Calculated properties

Calculations on Pt4S3SeTe4 in No. 156 with vdW-DF2 (remark: doubtful) yield a DOS near EF (about ±0.4 eV) of 0.690 states/eV per atom. Calculations on FeAg9Zn2 in P4/mmm with r2SCAN yield a DOS near EF (about ±0.4 eV) of 0.479 states/eV per atom, a spin polarisation in the vicinity of the Fermi level of -39.50 % and a maximum spin magnetic moment on a single atom of 3.190 μ_B. With TASK, we obtain for In2GaAs3 in No. 12 (under biaxial strain of +1% in the (001) plane) a DOS near EF (about ±0.4 eV) of 0.265 states/eV per atom. With r2SCAN+rVV10, we obtain for V6MnCo in No. 65 (P = 7.5 GPa) a DOS near EF (about ±0.4 eV) of 0.789 states/eV per atom. Calculations on Ti6Fe5Al in No. 71 with rSCAN yield a DOS near EF (about ±0.4 eV) of 0.772 states/eV per atom. Calculations on Ni8In in No. 139 (FM) with PBEsol yield a DOS near EF (about ±0.4 eV) of 1.590 states/eV per atom, a spin polarisation in the vicinity of the Fermi level of -41.24 % and a maximum spin magnetic moment on a single atom of 0.436 μ_B. Calculations on HgPbF6 in No. 147 with v2-sregTM yield a DOS near EF (about ±0.4 eV) of 0.162 states/eV per atom. With HISS+SOC, we obtain for HfMoZr4N6 in Pm (-1.2% uniaxial strain along [001]) a DOS near EF (about ±0.4 eV) of 0.252 states/eV per atom.